We ran DFT (r2SCAN) on cubic Li₂PtSb (space group F4̄3m) and found that its minimum plasma energy over polarizations is 6.18 eV, its total solar absorptance of a smooth, flat surface is 38 %, its LSPR quality factor −ε′/ε″ (λ = 633 nm) is 1.34, its power reflection coefficient at 633 nm is 56 %, its visible light transmission (VLT) at 10 nm film thickness is 79 % and its reflectivity difference ΔR between polarisations at λ = 633 nm is 0 points.
We ran r2SCAN+rVV10 on CaTaO3 (space group Cmcm) and found that its minimum plasma energy over polarizations is 0.50 eV, its total solar absorptance of a smooth, flat surface is 64 %, its LSPR quality factor −ε′/ε″ (λ = 633 nm) is 0.00 and its power reflection coefficient at 633 nm is 39 %.
We ran DFT (PBEsol) on half-Heusler MgPtSn (wavelength: 633, thickness: 10) and found that its minimum plasma energy over polarizations is 7.21 eV, its second-largest principal plasma energy ħω_p as a fraction of the largest is 1, its optical transmission window width above the lowest-energy plasmon is 0.00 eV, its power reflection coefficient at 633 nm is 84 %, its LSPR quality factor −ε′/ε″ (λ = 633 nm) is 2.85 and its perceptual lightness L* is 87.
When Ca2N (space group P-3m1) (wavelength: 633, thickness: 200) is calculated with DFT (PBEsol), the minimum plasma energy over polarizations is 0.99 eV, the optical transmission window width above the lowest-energy plasmon is 0.37 eV, the power reflection coefficient at 633 nm is 20 %, the LSPR quality factor −ε′/ε″ (λ = 633 nm) is 0.00, the perceptual lightness L* is 55 and the redness (a*) is 1.